[r2SCAN meta-GGA] CuAu₅Ga₂ (I4/mmm, tetragonal) (remark: doubtful: the cell and its end members may not have kept one structure): energy relative to the composition-weighted average of Cu₃Ga and Au₃Ga in their Pm-3m forms = 3.950 meV/atom